- tetragonal SrCa3Li2 (P4mm): r2SCAN resistivity times mean free path, ρλ (along c) 14.63 10⁻¹⁶ Ω m²